{"formula": "Li₂GeO₃", "sg": "Cmc2₁", "case": "(010) slab, top layer O, then 2 Li, from the bulk band edges", "xc": "DFT-HSE06", "ionization potential [eV]": 7.9}
{"formula": "TaMnLaSrO₆", "sg": "Pc", "case": "(010) slab, top layer O, then O, from the bulk band edges", "xc": "DFT-HSE06", "ionization potential [eV]": 5.8}
{"formula": "ZnP₂N₄", "sg": "R3̄", "case": "(101̄1) slab, top layer ZnN₃, then PN, from the bulk band edges", "xc": "DFT-HSE06", "ionization potential [eV]": 7.7}
{"formula": "CoCs₃Br₅", "sg": "I4/mcm", "case": "(100) slab, top layer Cs, then 2 Br, from the bulk band edges", "xc": "DFT-HSE06", "ionization potential [eV]": 6.4}
{"formula": "NiTi2O5", "sg": "Cmcm", "case": "(110) surface, ending in 2 O over O, from the bulk band edges", "xc": "DFT-HSE06", "ionization potential [eV]": 7.1}
{"formula": "BaPF₇", "sg": "P1̄", "case": "(010) slab, top layer a half layer of F, then F, from the bulk band edges", "xc": "DFT-HSE06", "ionization potential [eV]": 9.9}
{"formula": "Hf₂BaO₅", "sg": "C2/m", "case": "(001) slab, top layer a half layer of Ba, then O, from the bulk band edges", "xc": "DFT-r2SCAN", "ionization potential [eV]": 4.2}
{"formula": "ZnSO4·H2O", "sg": "C2/c", "case": "(11-1) surface, ending in O over SOH, from the bulk band edges", "xc": "DFT-r2SCAN", "ionization potential [eV]": 8.9}
{"formula": "C₂₄H₂₈B₂CaN₁₆O₂", "sg": "P1̄", "case": "(101̄) slab, top layer H, then H and HN, from the bulk band edges", "xc": "DFT-HSE06", "ionization potential [eV]": 6.4}
{"formula": "HfSe₃", "sg": "Cmcm", "case": "(110) slab, top layer Se, then Hf, from the bulk band edges", "xc": "r2SCAN+rVV10", "ionization potential [eV]": 5.1}
{"formula": "MoAlSr₂O₆", "sg": "I4/mmm", "case": "(110) slab, top layer AlMoO₄, then Sr₂O₂, from the bulk band edges", "xc": "r2SCAN+U", "ionization potential [eV]": 4.9}
{"formula": "delafossite CuTaN2", "sg": "R-3m", "case": "(01-12) surface, ending in N over CuTa, from the bulk band edges", "xc": "DFT-r2SCAN", "ionization potential [eV]": 5.0}
{"formula": "TaBaF₇", "sg": "Pa3̄", "case": "(100) slab, top layer F, then F, F (out of TaF), F, Ta (out of TaF) and F, from the bulk band edges", "xc": "DFT-r2SCAN", "ionization potential [eV]": 11.0}
{"formula": "TlF₃", "sg": "Pnma", "case": "(031) slab, top layer Tl, then 2 F, from the bulk band edges", "xc": "DFT-r2SCAN", "ionization potential [eV]": 9.4}
{"formula": "Ba7Ir6O19", "sg": "C2/m", "case": "(201) surface, ending in BaO over Ir, from the bulk band edges", "xc": "DFT-r2SCAN", "ionization potential [eV]": 3.6}
{"formula": "bismuthinite (Bi₂S₃)", "case": "(201) slab, top layer S, then 2 Bi, from the bulk band edges", "xc": "r2SCAN+rVV10", "ionization potential [eV]": 5.7}